Formula	Space group	Case	Theory	Remark	Result
Co₁₆MoFe	C2/m, No. 12	-	hybrid DFT (HSE06)	-	D(E) averaged from about 0.4 eV below to about 0.4 eV above E_F 0.360 states/eV per atom; DOS spin polarization near E_F -9.37 %; maximum local spin moment 3.273 μB
Ni₄MgSb	F-43m, No. 216	-	hybrid DFT (HSE06)	-	D(E) averaged from about 0.4 eV below to about 0.4 eV above E_F 0.512 states/eV per atom
GaCa₄Sb	P4/mmm, No. 123	-	DFT (PBEsol)	-	D(E) averaged from about 0.4 eV below to about 0.4 eV above E_F 0.491 states/eV per atom
TaS2	R-3m	In substituting for Ta, 8.33% In	r2SCAN+D3(BJ)	doubtful: the cells may differ in a second way, such as a distortion that only some of them made, so their differences needn't come from the stated change	D(E) averaged from about 0.4 eV below to about 0.4 eV above E_F 0.293 states/eV per atom
Pt₈CaSrB₂	P6/mmm, No. 191	C at the B position, 25% C	PBEsol+SOC	-	D(E) averaged from about 0.4 eV below to about 0.4 eV above E_F 0.515 states/eV per atom
Ti₂C	I4₁/amd, No. 141	-	DFT (r2SCAN)	-	D(E) averaged from about 0.4 eV below to about 0.4 eV above E_F 0.491 states/eV per atom
Fe2TlSe2	I4/mmm	-	DFT (PBEsol)	doubtful: it relaxed to a cell whose proportions differ from the given one's by over 8%	D(E) averaged from about 0.4 eV below to about 0.4 eV above E_F 0.626 states/eV per atom; DOS spin polarization near E_F 12.32 %; maximum local spin moment 2.598 μB
Ti4O7	P-1	-	DFT (PBEsol)	-	D(E) averaged from about 0.4 eV below to about 0.4 eV above E_F 0.599 states/eV per atom; DOS spin polarization near E_F 11.21 %; maximum local spin moment 0.165 μB
Ni₂VTe₃	P2₁/m, No. 11	-	HSE06+D3(BJ)	-	D(E) averaged from about 0.4 eV below to about 0.4 eV above E_F 0.386 states/eV per atom
MnAsS₄	-	Sn at the As position in a sheet, 1 in 6	HISS	-	D(E) averaged from about 0.4 eV below to about 0.4 eV above E_F 0.157 states/eV per atom; DOS spin polarization near E_F 24.55 %; total spin magnetic moment of the cell 13.46 μB; maximum local spin moment 3.424 μB
GaTi₂Si₂	C2/m, No. 12	-	DFT (PBEsol)	-	D(E) averaged from about 0.4 eV below to about 0.4 eV above E_F 0.529 states/eV per atom
Sc₆Si₂C	Fm-3m, No. 225	W at the Sc position, 1 in 24	DFT (r2SCAN)	-	D(E) averaged from about 0.4 eV below to about 0.4 eV above E_F 0.831 states/eV per atom